LaAgCuIn3 (P-6m2, No. 187) by DFT-PBEsol (remark: without LO-TO splitting) => maximum zone-center phonon frequency (no LO-TO splitting) 214 cm⁻¹
MgGa3 (I4/mmm, No. 139) by DFT (r2SCAN) => volume per atom 18 Å3/atom
Ca2BiIO6 (R3, No. 146) by LC-ωPBE => volume per atom 16 Å3/atom
CsIrO2 (P-3m1, No. 164) by DFT-PBEsol => computed minimum direct band gap 1.701 eV